C2Si3 (Imm2, No. 44) | r2SCAN+SOC | N(E) within ~0.2 eV of EF: 0.283 states/eV per atom
In4YP5 (I-4m2, No. 119) | DFT (PBEsol) | electron band mass: 0.09 m₀
Cs2MgI4 (I4/mmm) | DFT (PBEsol) | formation energy from the elements: -1.5 eV per atom
BaSrB2O5 (P1) | HSE06 hybrid DFT | calculated direct gap Eg,dir: 5.999 eV